| formula | space group | theory | dimensionless figure of merit at 600 K, optimised over electron concentration, with the phonon thermal conductivity scaled from 300 K |
|---|---|---|---|
| Sb$_{2}$S$_{3}$ | Pnma | derived from AMSET without the carriers' screening of phonons (r2SCAN's bands fitted to HSE06's, with spin-orbit coupling), and from the phonons' Boltzmann equation (r2SCAN+rVV10) | 0.475 |
| ordered Sc$_{2}$Se$_{0.5}$S$_{2.5}$ | C2/m | derived from AMSET without the carriers' screening of phonons (r2SCAN's bands fitted to HSE06's, with spin-orbit coupling), and from the phonons' Boltzmann equation (r2SCAN) | 0.114 |
| Li$_{2}$CaGeO$_{4}$ | I$\bar{4}$2m | derived from AMSET without the carriers' screening of phonons (r2SCAN's bands fitted to HSE06's, with spin-orbit coupling), and from the phonons' Boltzmann equation (r2SCAN+rVV10) | 0.021 |
| NaSb$_{3}$O$_{4}$Cl$_{2}$ | Amm2 | derived from AMSET without the carriers' screening of phonons (r2SCAN's bands fitted to HSE06's, with spin-orbit coupling), and from the phonons' Boltzmann equation (r2SCAN+rVV10) | 0.094 |